DFT results

compound & space group & method & result \\
\hline
Li$_2$TaN$_2$ & P$\bar{3}$m1, No. 164 & r²SCAN & volume 9 Å³/atom \\
Ba$_2$ZrO$_3$(TeO$_3$) & R3, No. 146 & HSE & formation energy -2.5 eV/atom \\